Formula	System	Theory	Remark	Result
P at the Σ3 symmetric tilt boundary with (111) boundary plane and [11̄0] tilt axis in fcc Rh	one impurity atom per 0.75 nm²	RPBE	only its sign in r2SCAN was checked against measurements	Δ(2γ_int) per solute atom in the Rice-Wang model, solute in the as-cleaved position (negative = embrittling) -1.10 eV
S at the coincidence interface between Ru(0001) and β-Si₃N₄(0001)	one solute per 1.58 nm² of interface, lattice-matched at 25:3 surface cells with a 30° twist, mismatch strain of 2.6% and 2.6% taken up by Si₃N₄	RPBE	the same calculation in r2SCAN missed its lab check; an idealized interface, with no sites tried inside the Si3N4; includes a transfer of charge that parted faces wouldn't have	Rice-Wang ΔW_sep per solute, solute retained on the cleaved Si₃N₄ surface (< 0 embrittling) 0.23 eV
S segregated to the coincidence interface between Cu(001) and TiN(001)	one solute per 0.83 nm² of interface, lattice-matched at 13:9 surface cells with a 33.7° twist, mismatch strain of 1.5% and 1.5% taken up by TiN	r2SCAN	this method missed its lab check; an idealized interface, with no sites tried inside the TiN	Rice-Wang change in cleavage work per impurity atom (negative when embrittling), impurity left on the Cu side of the cleaved interface -2.03 eV; areal change in interface separation energy caused by the solute, solute left on the Cu surface -0.39 J m⁻²
interstitial B at the Si-terminated CoSi₂(111)/Ta-terminated WC-type TaN(0001) coincidence interface	one solute per 0.86 nm² of interface, lattice-matched at 7:12 surface cells with a 10.9° twist, mismatch strain of -2.2% and -2.2% taken up by TaN	PBEsol	the same calculation in r2SCAN missed its lab check; an idealized interface, with no sites tried inside the TaN; the conductor would break within itself first	Rice-Wang ΔW_sep per solute, solute retained on the cleaved CoSi₂ surface (< 0 embrittling) 0.81 eV
Cu(Mg) Σ11 (113)/[11̄0] symmetric tilt grain boundary, fcc Cu host with Mg at the boundary	one impurity atom per 0.85 nm²	RPBE	only its sign in r2SCAN was checked against measurements	Rice-Wang change in work of separation per solute atom, solute at its most stable site on either fracture surface (negative if embrittling) -0.26 eV
ruthenium substituted for silicon at the (112)[11̄0] symmetrical tilt grain boundary in C11b-structured MoSi₂	one impurity atom per 0.82 nm²	PBEsol	not checked against measurements	Rice-Wang change in work of separation per solute atom, solute at its most stable site on either fracture surface (negative if embrittling) 0.12 eV
titanium substituted for tungsten at the (112)[11̄0] symmetrical tilt grain boundary in C11b-structured WSi₂	one impurity atom per 0.82 nm²	r2SCAN	not checked against measurements	Rice-Wang change in work of separation per solute atom, solute at its most stable site on either fracture surface (negative if embrittling) 0.21 eV; change in ideal work of separation per area, solute in its most stable free-surface site on either side 0.04 J m⁻²; FS segregation energy of the solute from a substitutional site in bulk WSi₂, minimum-energy site on either fracture surface (negative = bound) -0.67 eV
As_Si at the Σ11 (113)[11̄0] symmetric tilt grain boundary in CaF2-type NiSi₂	one impurity atom per 0.72 nm²	RPBE	not checked against measurements	Δ(2γ_int) per solute atom in the Rice-Wang model, solute in the as-cleaved position (negative = embrittling) -0.82 eV
ruthenium at the coincidence-lattice interface of copper (111) with the nitrogen-terminated (0001) face of WC-type TaN	one solute per 0.66 nm² of interface, lattice-matched at 4:3 surface cells with a 30° twist, mismatch strain of -0.6% and -0.6% taken up by TaN	PBEsol	the same calculation in r2SCAN missed its lab check; an idealized interface, with no sites tried inside the TaN; the fracture surfaces are metastable	Rice-Wang change in cleavage work per impurity atom (negative when embrittling), impurity left on the Cu side of the cleaved interface 0.47 eV
interstitial O at the coincidence interface of RhAl(110) with O-terminated α-quartz SiO2(0001)	one solute atom per 1.25 nm², matched at 10:6 surface cells, rotated by 0°, SiO2 strained by 0.9% and -1.1%	r2SCAN	this method missed its lab check; an idealized interface, with no sites tried inside the SiO2; the partner has distorted; the conductor would break within itself first; the fracture surfaces are metastable; the bare oxygen-rich face may have a lower form	Rice-Wang ΔW_sep per solute, solute retained on the cleaved RhAl surface (< 0 embrittling) -0.81 eV; ΔW_sep (solute on the RhAl fracture surface) -0.10 J m⁻²
interstitial N at the coherent interface of C54 TiSi2(001) with O-terminated α-quartz SiO2(0001)	one solute atom per 0.59 nm², matched at 1:1 surface cells, rotated by 0.1°, SiO2 strained by -2.9% and -3.4%, with a the shortest axis and c the longest	r2SCAN	this method missed its lab check; an idealized interface, with no sites tried inside the SiO2; the host has moments that may be an artifact; the conductor would break within itself first; the fracture surfaces are metastable; the bare oxygen-rich face may have a lower form	Rice-Wang ΔW_sep per solute, solute retained on the cleaved TiSi₂ surface (< 0 embrittling) 0.27 eV; ΔW_sep (solute on the TiSi₂ fracture surface) 0.07 J m⁻²
N at the coincidence interface of Ir(111) with two sheets of graphene	one solute atom per 0.83 nm², matched at 13:16 surface cells, rotated by 13.9°, graphene strained by -0.5% and -0.5%	RPBE+D4	the same calculation in r2SCAN missed its lab check; an idealized interface, with no sites tried inside the graphene	Rice-Wang cohesion enhancement per segregant atom on the graphene fracture face (negative values indicate embrittlement) 4.57 eV
C at the coincidence interface of Cu(111) with bcc Ta(110)	one solute atom per 0.78 nm², matched at 14:10 surface cells, rotated by 10.2°, Ta strained by 3.1% and -2.7%	RPBE	the same calculation in r2SCAN missed its lab check; an idealized interface, with no sites tried inside the Ta; the conductor would break within itself first	Rice-Wang change in cleavage work per impurity atom (negative when embrittling), impurity left on the Cu side of the cleaved interface 3.12 eV
Co at the Σ7 (321)[-111] symmetric tilt grain boundary in bcc W	one solute atom per 0.94 nm²	PBEsol	only its sign in r2SCAN was checked against measurements	Rice-Wang change in work of separation per solute atom, solute at its most stable site on either fracture surface (negative if embrittling) 0.02 eV
interstitial carbon at the coincidence boundary between NiAl(110) and the Si-terminated (111) surface of 3C-SiC	one solute per 1.16 nm² of interface, lattice-matched at 10:14 surface cells with a 10.9° twist, mismatch strain of 1.4% and -0.6% taken up by SiC	PBEsol	the same calculation in r2SCAN missed its lab check; an idealized interface, with no sites tried inside the SiC; includes a transfer of charge that parted faces wouldn't have	Rice-Wang ΔW_sep per solute, solute retained on the cleaved SiC surface (< 0 embrittling) -0.70 eV
bcc Mo Σ5 (001) twist grain boundary containing Re	one impurity atom per 0.99 nm²	r2SCAN	only its sign was checked against measurements	Δ(2γ_int) per solute atom in the Rice-Wang model, solute in the as-cleaved position (negative = embrittling) 0.40 eV; change in work of separation per unit area (solute left in its as-cleaved position) 0.06 J m⁻²
Mn substituting for Al at the Σ3 (111)[1-10] symmetric tilt grain boundary in CsCl-type RuAl	one solute atom per 0.62 nm²	PBEsol	not checked against measurements; the fracture surfaces are metastable	Rice-Wang change in work of separation per solute atom, solute at its most stable site on either fracture surface (negative if embrittling) -0.05 eV
interstitial C at the coincidence interface of NiAl(110) with Ru(0001)	one solute atom per 0.93 nm², matched at 8:15 surface cells, rotated by 30°, Ru strained by -0.2% and -2.2%	PBEsol	the same calculation in r2SCAN missed its lab check; an idealized interface, with no sites tried inside the Ru; the conductor would break within itself first	Rice-Wang ΔW_sep per solute, solute retained on the cleaved NiAl surface (< 0 embrittling) 0.45 eV
P substituting for Si at the Σ11 (113)[1-10] symmetric tilt grain boundary in fluorite CoSi2	one solute atom per 0.94 nm²	RPBE	not checked against measurements; the fracture surfaces are metastable	Δ(2γ_int) per solute atom in the Rice-Wang model, solute in the as-cleaved position (negative = embrittling) -0.34 eV
Ti substituting for Al at the Σ3 (112)[11̄0] symmetric tilt grain boundary in IrAl with the CsCl structure	one impurity atom per 0.88 nm²	r2SCAN	not checked against measurements	Rice-Wang change in work of separation per solute atom, solute at its most stable site on either fracture surface (negative if embrittling) -0.27 eV; change in ideal work of separation per area, solute in its most stable free-surface site on either side -0.05 J m⁻²; FS segregation energy of the solute from a substitutional site in bulk IrAl, minimum-energy site on either fracture surface (negative = bound) -0.56 eV
Cl at the Cu(111)/Ti(0001) coincidence interface	area per solute 0.66 nm², surface cell ratio 4:3, relative rotation 30°, residual Ti strain -0.6% / -0.6%	r2SCAN	this method missed its lab check; an idealized interface, with no sites tried inside the Ti; a lower, rearranged form isn't counted; the conductor would break within itself first	Rice-Wang change in cleavage work per impurity atom (negative when embrittling), impurity left on the Cu side of the cleaved interface -2.47 eV; areal change in interface separation energy caused by the solute, solute left on the Cu surface -0.60 J m⁻²
Ga at the Σ5 symmetric tilt grain boundary on the (210) plane with [001] tilt axis in fcc Ag	one impurity atom per 0.75 nm²	RPBE	only its sign in r2SCAN was checked against measurements	Rice-Wang change in work of separation per solute atom, solute at its most stable site on either fracture surface (negative if embrittling) 0.11 eV
P substituting for Si at the coincidence interface of C54 TiSi2(001) with Si-terminated 3C-SiC(111)	area per solute 0.59 nm², commensurate at 3:7 surface cells, twist angle of 10.7°, in-plane strains of 1.6% and 1% in SiC, lattice axes labelled a < b < c	r2SCAN	this method missed its lab check; an idealized interface, with no sites tried inside the SiC; includes a transfer of charge that parted faces wouldn't have	Rice-Wang ΔW_sep per solute, solute retained on the cleaved SiC surface (< 0 embrittling) -0.61 eV; ΔW_sep (solute on the SiC fracture surface) -0.17 J m⁻²
interfacial Ta at coincident Mo(110)/3C-SiC(111) (Si-terminated)	one solute per 0.84 nm² of interface, lattice-matched at 6:5 surface cells with a 19.5° twist, mismatch strain of 2.3% and 0.2% taken up by SiC	RPBE	the same calculation in r2SCAN missed its lab check; an idealized interface, with no sites tried inside the SiC; includes a transfer of charge that parted faces wouldn't have	Rice-Wang ΔW_sep per solute, solute retained on the cleaved SiC surface (< 0 embrittling) 2.53 eV
Si substituting for Al at the coincidence interface of Al3Sc(111) with Ti-terminated TiN(111)	one solute atom per 0.87 nm², matched at 1:4 surface cells, rotated by 0°, TiN strained by -3.4% and -3.4%	r2SCAN	this method missed its lab check; an idealized interface, with no sites tried inside the TiN; the conductor would break within itself first	Rice-Wang ΔW_sep per solute, solute retained on the cleaved TiN surface (< 0 embrittling) 0.78 eV; ΔW_sep (solute on the TiN fracture surface) 0.14 J m⁻²
interfacial N at coincident Ru(0001)/3C-SiC(111) (Si-terminated)	one solute per 0.76 nm² of interface, lattice-matched at 4:3 surface cells with a 30° twist, mismatch strain of 1.4% and 1.4% taken up by SiC	r2SCAN	this method missed its lab check; an idealized interface, with no sites tried inside the SiC; includes a transfer of charge that parted faces wouldn't have	Rice-Wang ΔW_sep per solute, solute retained on the cleaved SiC surface (< 0 embrittling) -1.02 eV; ΔW_sep (solute on the SiC fracture surface) -0.22 J m⁻²
interstitial C at the coincidence interface of Al3Sc(111) with two sheets of graphene	area per solute 0.87 nm², commensurate at 3:16 surface cells, twist angle of 30°, in-plane strains of 1.8% and 1.8% in the graphene	rev-vdW-DF2	the same calculation in r2SCAN missed its lab check; an idealized interface, with no sites tried inside the graphene	Rice-Wang ΔW_sep per solute, solute retained on the cleaved Al₃Sc surface (< 0 embrittling) 0.01 eV
Al-site Cl at the Σ11 (113) symmetric grain boundary ([11̄0] tilt axis) of L12-type Al₃Sc	one impurity atom per 1.11 nm²	PBEsol	not checked against measurements	Δ(2γ_int) per solute atom in the Rice-Wang model, solute in the as-cleaved position (negative = embrittling) -2.05 eV
silicon segregated at the Mo(110)∥TiN(001) coincidence interface	one solute per 0.84 nm² of interface, lattice-matched at 12:10 surface cells with a 26.2° twist, mismatch strain of -1.9% and -4.1% taken up by TiN	RPBE	the same calculation in r2SCAN missed its lab check; an idealized interface, with no sites tried inside the TiN; the fracture surfaces are metastable	Rice-Wang ΔW_sep per solute, solute retained on the cleaved TiN surface (< 0 embrittling) 2.95 eV
Co at the coincidence interface of Ir(111) with Ti-terminated TiN(111)	one solute atom per 1.02 nm², matched at 16:13 surface cells, rotated by 13.9°, TiN strained by 0.8% and 0.8%	r2SCAN	this method missed its lab check; an idealized interface, with no sites tried inside the TiN; the conductor would break within itself first	Rice-Wang ΔW_sep per solute, solute retained on the cleaved TiN surface (< 0 embrittling) 0.73 eV; ΔW_sep (solute on the TiN fracture surface) 0.11 J m⁻²
O at an interstitial site of the Σ5 (310)[001] symmetrical tilt boundary in CsCl-structured NiAl	one impurity atom per 0.78 nm²	RPBE	not checked against measurements	Δ(2γ_int) per solute atom in the Rice-Wang model, solute in the as-cleaved position (negative = embrittling) -0.03 eV
Al₃Sc(111)/WC-type TaN(0001) CSL heterointerface (Ta-terminated TaN) with interstitial N	one solute per 0.87 nm² of interface, lattice-matched at 1:4 surface cells with a 0° twist, mismatch strain of -1.6% and -1.6% taken up by TaN	RPBE	the same calculation in r2SCAN missed its lab check; an idealized interface, with no sites tried inside the TaN; the conductor would break within itself first	Rice-Wang ΔW_sep per solute, solute retained on the cleaved TaN surface (< 0 embrittling) -1.81 eV